Crystal & Symmetry & Case & Functional & Remark & ⁹¹Zr hyperfine interaction tensor eigenvalue closest to zero [MHz] & Intermediate-magnitude principal value of the ⁹¹Zr hyperfine tensor [MHz] & ⁹¹Zr hyperfine interaction tensor eigenvalue of greatest magnitude [MHz] \\
\hline
monoclinic ZrO₂ & P2₁/c & complex formed by Zr-site Al and an O vacancy, charge +2, spin 1/2, on the O site with 3 Zr at a mean 2.09 Å, about C1 symmetry, nucleus: Zr with 6 O at 2.02 to 2.22 Å, 2.15 Å from the atom with the most spin & HSE06 & the isotropic part is numerically unsure by about 3 MHz; the isotropic part lacks core polarization & 13.1 & 13.6 & 15.0 \\